Calculated properties

- diffusion of the pair of substitutional Cl and a vacancy on N sites along the (11-22) twin boundary in WC-type TaN: DFT (r2SCAN) (remark: not checked against measurements; not relaxed in its magnetic state) segregation energy relative to the same defect in bulk TaN (negative = favourable) -5.20 eV
- regular Si-Si bond with added F near the interface of SiO$_2$ on Si$_{0.75}$Ge$_{0.25}$(001) strained to Si, 1.5 Å from interface 1 on the Si$_{0.75}$Ge$_{0.25}$ side: hybrid DFT (HSE06) (remark: one site in one model; the passivant doesn't stay bonded at the defect; the defect moves or rebonds away from this site; its depth differs with its charge; this method missed its lab check) Fermi contact coupling of 73Ge at the atom carrying the most spin, charge state 0 -108.3 MHz
- intermediate 2 for H$_3$O⁺-promoted hydrolysis of the Si–O bond of Si(OH)F$_2$–OSiH$_3$, a cluster model of SiO$_2$, in water, 1 further explicit water, etchant at 1 mol/L, associative path; at this point: adduct: ωB97M-V/SMD//B3LYP-D4 WBI of the Si–O bond to the leaving group 0.41, IAO partial charge of the central Si 2.03 e, q$_{IAO}$(leaving O) -0.80 e
- NH2 adsorbed on α-cristobalite SiO2(101) with 4.9 NH2 per nm², adsorbed as the whole molecule, 0.61 per square nanometre: RPBE-D3//r²SCAN+rVV10 (remark: not checked against measurements; the surface is metastable, as it has a lower form) binding energy to the surface (negative if bound) -0.40 eV
- non-crystalline In-Zn oxide of metal composition In:Zn = 1:3, Zn atom (neighbours O at 1.92, 1.97 and 2.27 Å; H at 1.59 Å; nearest metal Zn at 2.56 Å; 1.59 Å from the defect) at interstitial H (charge -1; as H on metal; nearest metals Zn at 1.6 Å, Zn at 1.7 Å, In at 3.0 Å, Zn at 3.0 Å and In at 3.1 Å): LAK ΔSCF on r²SCAN geometries (remark: not checked against measurements; a learned potential made the glass; the structure isn't a minimum in HSE06; usually not the lowest form at this charge; without the cell's charged background, about 0.2 eV higher per unit of positive charge) Zn 2p XPS binding energy shift vs. the mean over Zn atoms in the defect-free film 0.28 eV
- Zn diffusion along the (11-22)[1-100] symmetric tilt grain boundary in hcp Ru: DFT (r2SCAN) (remark: this method missed its lab check) E$_{segr}$ vs the solute in its ground-state site in bulk Ru (<0 = bound) -0.35 eV
- Cl/Al$_3$Ti(110) (adatom, Al-terminated surface, preadsorbed C at 10.7 nm⁻²), lateral cell area: 1.4 nm²: r²SCAN+rVV10//rev-vdW-DF2 (remark: the same calculation in rev-vdW-DF2 missed its lab check on clean surfaces; the surface itself rearranges; the layer rearranges into a lower form than its reference; the layer has a lower arrangement that the search missed; may include a further rebuilding of the surface) ΔE$_{ads}$ (negative for stable adsorption) -4.97 eV
- amorphous In-Ga-Zn oxide (In:Ga:Zn = 1:3:2), O atom (neighbours Ga at 1.85 Å (which has 4 O), Ga at 1.90 Å (3 O), In at 2.16 Å (5 O), Zn at 2.40 Å (5 O); 3.81 Å from the defect) at an O vacancy holding one H (charge 0; as H on metal; the missing O was bonded to 2 Ga and 1 Zn; nearest metals Ga at 2.0 Å, Zn at 2.0 Å, Ga at 2.1 Å, Ga at 3.4 Å and Zn at 3.9 Å): HSE06 on r²SCAN geometries (remark: not checked against measurements; a learned potential made the glass; this form is never the stable one in HSE06) ¹⁷O isotropic hfcc -60.6 MHz, oxygen-17 principal hyperfine parameter A of smallest magnitude -50.6 MHz, oxygen-17 principal hyperfine parameter A of intermediate magnitude -51.2 MHz, largest-magnitude principal value of the ¹⁷O hyperfine tensor -79.9 MHz